* monoclinic Na2 O6 Os1 V1(22$\bar{1}$) (space group C2/m): DFT-r2SCAN ionization energy 5.24 eV
* trigonal Ba1 C1 I1(0001) (space group P$\bar{3}$m1): DFT-r2SCAN ionization energy 7.28 eV
* K3VO4 (space group I-42m), (101) surface: DFT-r2SCAN ionization energy 4.09 eV
* YMoO3 (space group Pnma), (121) surface: r2SCAN+U ionization energy 4.38 eV
* calcite-type magnesium carbonate(10$\bar{1}$4): DFT-r2SCAN ionization energy 7.10 eV
* monoclinic Al2 Be1 In1 N5 Si1(101) (space group P2$_{1}$): DFT-r2SCAN ionization energy 5.30 eV
* rhombohedral Hg1 P1 Rb2(10$\bar{1}$1) (space group R$\bar{3}$m): r2SCAN+rVV10 ionization energy 2.54 eV
* monoclinic Mg2 N6 Nb1 Y3(10$\bar{1}$) (space group C2/m): DFT-r2SCAN ionization energy 3.85 eV
* K2NiF4-type Ba$_{2}$ZrO$_{4}$(001): DFT-r2SCAN ionization energy 3.91 eV
* orthorhombic In1 Sb1 Sn2(001) (space group Pmmn): r2SCAN+rVV10 ionization energy 4.25 eV
* monoclinic I1 La4 O4 Sb1(001) (space group C2/m): r2SCAN+D4 ionization energy 2.98 eV
* monoclinic Ga1 O8 Ta1 Ti2(211) (space group P2/c): DFT-r2SCAN ionization energy 7.93 eV